TaNb₄Mn₅(101) surface in P4/mmm, no. 123, 11.9 Å slab by PBEsol -> work function 3.9 eV
Ta₄InSe₄S₄(001) surface in F4̄3m, no. 216, 10.4 Å slab by HSE06 -> work function 4.7 eV
Pd₈Sn(110) surface in I4/mmm, no. 139, 11.7 Å slab by r2SCAN -> work function 4.9 eV
FeRhSe₂ in P4̄m2, no. 115, nanosheet, 1L by r²SCAN+D3(BJ) -> work function 4.1 eV
FeGaGe(010) surface in Fddd, no. 70, 4.3 Å slab by r2SCAN -> work function 4.2 eV
V₂Rh₃(110) surface in Immm, no. 71, 8.6 Å slab by HSE06 -> work function 4.8 eV
Y₂Rh₂Zn(010) surface in Immm, no. 71, 8.7 Å slab by r2SCAN -> work function 3.4 eV
MnFe₆Al₅(010) surface in Cmmm, no. 65, 18.0 Å slab by PBEsol -> work function 4.7 eV
VIr₈(110) surface in I4/mmm, no. 139, 11.4 Å slab by optB88-vdW -> work function 5.7 eV
Si₅C₃(112̄0) surface in P3m1, no. 156, 4.8 Å slab by PBEsol -> work function 4.6 eV
In₂Te(010) surface in Cmcm, no. 63, 19.4 Å slab by r2SCAN (remark: doubtful) -> work function 4.5 eV
Sc₄AgZn₂Al(101̄0) surface in R3̄m, no. 166, 6.8 Å slab by HSE06 -> work function 3.4 eV